CHGNet 0.3.0 (machine-learned potential) predicts that AuPt [P4/mmm] has a Voigt–Reuss–Hill shear modulus of 26.55 GPa, a VRH Young's modulus of 76.39 GPa, an elastic stiffness constant C11 of 264.2 GPa, an elastic stiffness constant C12 of 184.8 GPa, an elastic stiffness constant C13 of 192.7 GPa and an elastic stiffness constant C33 of 212.4 GPa.
r2SCAN+rVV10 gives monoclinic Si5Sn [P2_1/m, #11] (-1% biaxial strain in the (001) plane) a V/N of 22 Å3/atom.